With SG4, we obtain for Pb3SnS3Se (R3m, #160) (remark: doubtful: the gap is so narrow that the bands may be crossed or inverted) a calculated Eg of 0.06 eV. With HSE, we obtain for an AuAsTe(001) slab (C2/m, #12) (6.6 Å slab) a calculated Eg of 0.76 eV. With r²SCAN+SOC, we obtain for the (100) surface of AgAl (P4/mmm) (7.1 Å film) a calculated Eg of 0.00 eV. With GGA-PBEsol, we obtain for an arsenic-for-selenium substitution (4-fold site) in Sn2HgSe3 (C2/c, #15) (substitution level 1/12) a substitution energy of 0.92 eV.